Computed values

Sn3Ge (Pmn21), temperature: 300, bands: hse06, doping: 20 by Boltzmann transport at a constant relaxation time (r2SCAN's bands fitted to HSE06's, with spin-orbit coupling) -> Seebeck coefficient with 10²⁰ electrons per cm³ at 300 K from the bands alone -75 μV/K, conductivity mass with 10²⁰ electrons per cm³ at 300 K 0.12 mₑ, complexity factor with 10²⁰ electrons per cm³ at 300 K 9.9, peak power factor with electrons at 300 K for 10 fs 14.1 μW/(cm K²), peak power factor with electrons at 300 K for 10 fs along the best axis 14.4 μW/(cm K²), ratio of the best axis's peak power factor with electrons at 300 K to the worst axis's at that doping 1.0